(0001) surface of β-Si3N4 covered by 6.0 NH2 and 6.0 NH per nm², reaction N-GaMe2* + NH3 → N-GaMe(NH2)* + CH4 (co-reactant's ligand exchange; following N-H* + GaMe3 → N-GaMe2* + CH4; the grafted Ga is bonded to one N and one NH2 of the surface), 1.50 nm² cell by rev-vdW-DF2//r2SCAN+rVV10 (remark: not checked against measurements) → E_ads before reaction (negative = bound) -0.42 eV, reaction energy after desorption of the gaseous product, relative to the separated reactants -0.58 eV, best-site reaction energy including product desorption, from separated reactants to separated products (best of the sites found) -0.85 eV, energy change from separated reactants to products still adsorbed on the surface -0.72 eV, desorption energy E_des (gaseous product) 0.14 eV